Computed values

According to DFT (PBE), MgZn2O3 [P3m1] (P3m1 order with 33% unlike pairs) has a volume of 12.3 Å³/atom.
At the DFT (PBEsol) level, Mg4ZrTiO8 [C2/m] shows a computed smallest direct gap of 3.014 eV.
At the DFT (PBEsol) level, Mg5Al [P2/m] shows a density of 1.928 g/cm³, a mean distance to the nearest neighbour of 3.019 Å, a lattice constant a of 5.346 Å, a lattice constant b of 3.184 Å, a lattice constant c of 15.03 Å and a β of the conventional cell of 90.18 °.
At the DFT (PBE) level, molybdenum mononitride [P63/mmc] (-1% biaxial strain in the (0001) plane) shows a density of states within about 0.2 eV of the Fermi level of 0.389 states/eV per atom, an energy relative to the unstrained cell of 4.881 meV/atom and a mean in-plane stress, positive in tension of -7.422 GPa.